HSE06+D3 predicts that Ba2AsF in Pbca has an average volume per atom of 29.1 A^3/atom.

r2SCAN+rVV10 gives hexagonal GeNb4S8 in P6_3/mmc a formation energy per atom of -1.16 eV/atom.

r2SCAN+U, scaled to measurement predicts that MgHfF6 in Fm-3m has a Mn²⁺ emission energy (r2SCAN+U) of 2.12 eV.

r2SCAN+rVV10 predicts that the rhombohedral ordered CdTe0.5S0.5(11-20) surface in R3m has a surface energy γ of 0.35 J m⁻².

r²SCAN gives Ba4Ti8As8O3 in P4/mmm a volumetric mass density of 5.44 g/cm^3, an energy above the convex hull of competing phases of 39 meV atom⁻¹, an energy of cohesion of 4.99 eV/atom and a D(E_F) of 0.25 per eV per atom.

HSE06 gives orthorhombic Cu2SnSeS2 in Cmc2_1 a calculated band gap of 0.60 eV.

r²SCAN gives tetragonal ordered V4Ge0.5Si4.5As3 in P4mm a formation energy per atom of -0.42 eV/atom.

r2SCAN+rVV10 gives the tetragonal La3SiTe2(001) surface in I4/mmm a surface energy γ of 0.44 J m⁻².